compound & symmetry & case & method & density of states within about 0.2 eV of the Fermi energy [states/eV per atom] \\
\hline
trigonal SnGe5 & P3m1 & under 1.5 GPa pressure & TPSS & 0.049 \\